- tetragonal YTiAl2O6 (I-42m): DFT (PBE) density ρ 4.854 g/cm³, average nearest-neighbor distance 1.949 Å, lattice constant a 5.159 Å, unit cell dimension c 7.370 Å, mean bond length between the Ti site and its 4 nearest neighbours 2.131 Å
- KLuAg8Sb4 (C2/m): PET-OMAD-S (machine-learned potential) bulk modulus 60 GPa
- hexagonal ZrReSe4 (P-6m2): DFT (PBE) (remark: doubtful: it includes the strain energy of another functional's geometry) formation energy from the elements -0.62 eV atom⁻¹
- trigonal Co3Pd (P-3m1), uniaxially strained by +1.5% along [0001]: DFT (PBEsol) (remark: doubtful) net magnetic moment μ 1.32 μB/atom
- TiMoS2Se2, sheet: r2SCAN meta-GGA (remark: doubtful) E_vac − E_F 5.55 eV
- rhombohedral NiBrI (R3m): PBE+D3(BJ) formation energy from the elements -0.49 eV atom⁻¹
- orthorhombic Cu4Ag2GaSn (Amm2), +2% biaxial (010) strain at constant perpendicular cell length: r2SCAN meta-GGA DOS near E_F (about ±0.2 eV) 0.264 states/eV per atom, energy difference ΔE with respect to the unstrained lattice 8.681 meV/atom, half-trace of the in-plane stress tensor (compression negative) 4.430 GPa
- monoclinic NbV3O8 (P2/m): DFT (PBEsol) formation energy from the elements -2.58 eV atom⁻¹